Formula  Symmetry  Method  Bulk modulus B [GPa]
YVRu2  P4/mmm  r2SCAN meta-GGA  169
Nb3Hg  P4/nmm  r2SCAN meta-GGA  137
NaTa14Nb4S4  P4/mmm  r2SCAN meta-GGA  95
RbTmZrSe4  P-1  r2SCAN+rVV10  30
NaLaCo2O5  P21/m  r2SCAN+U  156
Sr2LaCuNi2Mo2O12  P21  r2SCAN+U  140
Ag4F3  P-3m1  r2SCAN+rVV10  93
Sc3As2  Pnma  r2SCAN meta-GGA  91